- Ra2AgO4 (I4/mmm): r²SCAN total magnetic moment per atom 0.00 Bohr magnetons per atom
- Nb$_{2}$Gd$_{4}$Na$_{2}$K$_{2}$O$_{13}$ (C2/c): r²SCAN highest magnetic moment on any atom 6.87 μB, saturation magnetization 0.00 T, energy advantage of parallel spin alignment over the best alternative arrangement -2 meV per magnetic atom